Calculated properties

PET-OMat-S (machine-learned potential) run on Hf₂SiGe [No. 26] finished: K_0 = 138 GPa
DFT-PBEsol run on La4IrRh3Au2 [Cm], +0.75% uniaxial strain along [100] finished: computed bandgap = 0.00 eV
DFT-HSE06 run on germanium monosulfide [No. 38], on the lattice of SnS finished: computed bandgap = 0.29 eV [observed: unstrained GeS (Pnma): band gap = 1.77 eV (298 K)]
PET-OMat-S (machine-learned potential) run on iron titanium silicide FeTi₂Si₂ [No. 127] finished: cell volume per atom = 14.0 Å³ per atom
optB88-vdW run on C₅H₄Br₂OS₂ [No. 15], at 4 GPa finished: electron band mass = 0.89 m_e
DFT-PBEsol run on Sn₃SSeTe [No. 5], C2 order with 71% unlike pairs (remark: doubtful: it relaxed to a cell whose proportions differ from the given one's by over 8%) finished: total energy with respect to the Imm2-ordered phase = -2.003 meV/atom
DFT-HSE06 run on zinc-blende cadmium telluride, +1.5% shear strain between [001] and [110] finished: mean nearest-neighbour distance = 2.837 angstrom, minimum first-shell distance around Te = 2.837 angstrom, longest Te bond length in the first coordination shell = 2.846 angstrom
DFT (LDA) run on Zn3Sb2 [P-3m1] finished: cell volume per atom = 20.6 Å³ per atom